Compound  System  Functional  Remark  Weakest principal silicon-29 hyperfine coupling [MHz]  ²⁹Si A-tensor principal component of second-largest magnitude [MHz]  ²⁹Si HF tensor principal value Aii (largest in magnitude) [MHz]
elemental silicon-I  iron–aluminum complex (Fe(i)–Al(Si)), charge 0, spin 3/2, about Cs symmetry, nucleus: Si with 4 Si at 2.32 to 2.39 Å and 1 Fe at 2.50 Å, 2.5 Å from the atom with the most spin  hybrid DFT (HSE06)  the isotropic part lacks core polarization  4.78  5.02  7.33